Calculated properties

Within DFT (r2SCAN), interstitial Rh in H-free amorphous SiOC at 9% C (charge +2, mean over cells' lowest sites) (remark: this method missed its lab check; the glass is a bond-switching model) is found to have a distance from Rh to its nearest atom of 2.11 Å. Within DFT (r2SCAN), an extra Rh atom in amorphous Sc2O3 (charge 0, mean over cells' lowest sites) (remark: this method missed its lab check; a learned potential made the glass) is found to have a distance from Rh to its nearest atom of 2.12 Å.